Calculated properties

| formula | symmetry | system | functional | remark | theoretical band gap [eV] |
|---|---|---|---|---|---|
| MnCu<sub>2</sub>SiSe<sub>4</sub> | I-42m | - | r2SCAN+rVV10 | - | 0.87 |
| Al<sub>2</sub>NP | P3m1 | biaxially strained by -1% in the (0001) plane | DFT-r2SCAN | doubtful: the gap is so narrow that the bands may be crossed or inverted | 0.10 |
| SnIn<sub>2</sub>CdO<sub>6</sub> | R-3 | - | DFT-HSE06 | - | 2.48 |
| SnHg<sub>2</sub>GeP<sub>4</sub> | I-4 | - | GW (G₀W₀@HSE06) | - | 0.63 |
| Nb4Ti3Mo2 | P-3m1 | on the lattice of Nb4W3Mo2 | HISS+SOC | - | 0.00 |
| VZr<sub>3</sub>P<sub>4</sub> | P3m1 | - | DFT-HSE06 | - | 0.00 |
| AgLuSrSe<sub>3</sub> | Cmcm | - | B1WC | - | 2.32 |
| BaSI | Immm | - | PBEsol+D3 | - | 2.12 |